Q: What does harmonic transition-state theory on r2SCAN+rVV10//rev-vdW-DF2 give for the reaction MoCp(CO)2(NO)* + O* → Mo(CO)2(NO)* + cyclo[CH(O)CHCHCHCH]* on Mo(111) (remark: the same calculation in rev-vdW-DF2 missed its lab check on barriers; only an estimate, as no saddle converged)?
A: The log10 k_fwd (s⁻¹ per site, unit coverages) at 200 °C is -12.8, the log10 k_fwd (s⁻¹ per site, unit coverages) at 300 °C is -8.5, the log10 k_fwd (s⁻¹ per site, unit coverages) at 400 °C is -5.4 and the log10 of the site-normalized backward rate constant in s⁻¹ at unit coverages, 300 °C is 2.3.

Task: estimate the harmonic transition-state theory on RPBE//rev-vdW-DF2 result for Pt(CO)* dissociation into Pt* and CO* on Si-terminated PtSi(011) (b < a < c setting).
Answer: decadic logarithm of the forward rate coefficient in s⁻¹ at 200 °C -6.7, decadic logarithm of the forward rate coefficient in s⁻¹ at 300 °C -3.4, decadic logarithm of the forward rate coefficient in s⁻¹ at 400 °C -1.0 and log10 of the site-normalized backward rate constant in s⁻¹ at unit coverages, 300 °C 11.6

Q: What does harmonic transition-state theory on r2SCAN+rVV10//rev-vdW-DF2 give for the reaction H2* → 2 H* on Ru(0001) precovered with 1.9 PhEt per nm² (1.59 nm² cell, PhEt: ethylbenzene) (remark: the same calculation in rev-vdW-DF2 missed its lab check on clean surfaces' barriers; an adsorbed state may be short-lived)?
A: The decadic logarithm of the forward rate coefficient in s⁻¹ at 200 °C is 12.5, the decadic logarithm of the forward rate coefficient in s⁻¹ at 300 °C is 12.6 and the decadic logarithm of the forward rate coefficient in s⁻¹ at 400 °C is 12.7.

Q: What does harmonic transition-state theory on optB88-vdW//rev-vdW-DF2 give for Al/Rh-terminated RhAl(110): Al(Me-amd)(CH3)2* -> Al(CH3)2* + Me-amd* (Me-amd: N,N'-dimethylacetamidinate) (remark: the same calculation in rev-vdW-DF2 missed its lab check on barriers; only an estimate, as no saddle converged)?
A: The decadic logarithm of the forward rate coefficient in s⁻¹ at 200 °C is 11.7, the decadic logarithm of the forward rate coefficient in s⁻¹ at 300 °C is 11.9, the decadic logarithm of the forward rate coefficient in s⁻¹ at 400 °C is 12.1, the log10 of the site-normalized backward rate constant in s⁻¹ at unit coverages, 300 °C is 12.4 and the log10 of the reactive sticking coefficient at 300 °C is 0.0.

Q: What does harmonic transition-state theory on RPBE//rev-vdW-DF2 give for the dissociation step *Si(CH3)3 → *Si(CH3)2 + *CH3 on the Al-terminated (001) facet of theta-phase CuAl2?
A: The decadic logarithm of the forward rate coefficient in s⁻¹ at 200 °C is 1.4, the decadic logarithm of the forward rate coefficient in s⁻¹ at 300 °C is 3.3, the decadic logarithm of the forward rate coefficient in s⁻¹ at 400 °C is 4.7 and the log10 of the site-normalized backward rate constant in s⁻¹ at unit coverages, 300 °C is 2.1.

Task: estimate the harmonic transition-state theory on RPBE//rev-vdW-DF2 result for the reaction Al(CH3)2BrCl* + ScBr2* → Al(CH3)BrCl* + Sc(CH3)Br2* on Al/Sc-terminated Al3Sc(111) (remark: the saddle is only one stage's, and another may be higher; DFT didn't follow the whole path).
Answer: log10 k_fwd (s⁻¹ per site, unit coverages) at 200 °C 2.2, log10 k_fwd (s⁻¹ per site, unit coverages) at 300 °C 4.1, log10 k_fwd (s⁻¹ per site, unit coverages) at 400 °C 5.4 and log10 of the site-normalized backward rate constant in s⁻¹ at unit coverages, 300 °C 2.2

Q: What does harmonic transition-state theory on r2SCAN+rVV10//rev-vdW-DF2 give for the reaction PF2* → PF* + F* on Rh(211) (remark: the same calculation in rev-vdW-DF2 missed its lab check on barriers; the slab's lower magnetic state isn't used)?
A: The decadic logarithm of the forward rate coefficient in s⁻¹ at 200 °C is 9.9, the decadic logarithm of the forward rate coefficient in s⁻¹ at 300 °C is 10.4, the decadic logarithm of the forward rate coefficient in s⁻¹ at 400 °C is 10.7 and the log10 of the site-normalized backward rate constant in s⁻¹ at unit coverages, 300 °C is 1.0.

Task: estimate the harmonic transition-state theory on r2SCAN+rVV10//rev-vdW-DF2 result for the SiClF* → SiCl* + F* step on the Ni-terminated δ-Ni2Si(100) slab (axes b < a < c) (remark: the same calculation in rev-vdW-DF2 missed its lab check on barriers).
Answer: decadic logarithm of the forward rate coefficient in s⁻¹ at 200 °C 0.6, decadic logarithm of the forward rate coefficient in s⁻¹ at 300 °C 2.7, decadic logarithm of the forward rate coefficient in s⁻¹ at 400 °C 4.3 and log10 of the site-normalized backward rate constant in s⁻¹ at unit coverages, 300 °C 9.5

Q: What does harmonic transition-state theory on optB88-vdW//rev-vdW-DF2 give for C2H5* dissociation to CH3CH* + H* over the hexagonal MoSi2(10-11) surface with Si termination (remark: the same calculation in rev-vdW-DF2 missed its lab check on barriers)?
A: The decadic logarithm of the forward rate coefficient in s⁻¹ at 200 °C is 4.7, the decadic logarithm of the forward rate coefficient in s⁻¹ at 300 °C is 6.0, the decadic logarithm of the forward rate coefficient in s⁻¹ at 400 °C is 7.0 and the log10 of the site-normalized backward rate constant in s⁻¹ at unit coverages, 300 °C is 5.4.

Q: What does harmonic transition-state theory on optB88-vdW//rev-vdW-DF2 give for the reaction Al(CH3O)I* → AlI* + CH3O* on Al-terminated Al3Ta(110) (remark: the same calculation in rev-vdW-DF2 missed its lab check on barriers; the saddle has no imaginary mode on a rigid slab)?
A: The decadic logarithm of the forward rate coefficient in s⁻¹ at 200 °C is 4.9, the decadic logarithm of the forward rate coefficient in s⁻¹ at 300 °C is 6.2 and the decadic logarithm of the forward rate coefficient in s⁻¹ at 400 °C is 7.1.

Task: estimate the harmonic transition-state theory on RPBE//rev-vdW-DF2 result for the decomposition of surface-bound CH3C(CH2)N to surface-bound CH3CN and CH2 on silicon-terminated CoSi2(111).
Answer: decadic logarithm of the forward rate coefficient in s⁻¹ at 200 °C -4.5, decadic logarithm of the forward rate coefficient in s⁻¹ at 300 °C -1.4, decadic logarithm of the forward rate coefficient in s⁻¹ at 400 °C 0.7 and log10 of the site-normalized backward rate constant in s⁻¹ at unit coverages, 300 °C 4.9

Q: What does harmonic transition-state theory on RPBE//rev-vdW-DF2 give for the decomposition of surface-bound CH3CC to surface-bound CH3 and C2 on aluminum-terminated RuAl(100)?
A: The decadic logarithm of the forward rate coefficient in s⁻¹ at 200 °C is -0.3, the decadic logarithm of the forward rate coefficient in s⁻¹ at 300 °C is 2.0, the decadic logarithm of the forward rate coefficient in s⁻¹ at 400 °C is 3.7 and the log10 of the site-normalized backward rate constant in s⁻¹ at unit coverages, 300 °C is 2.9.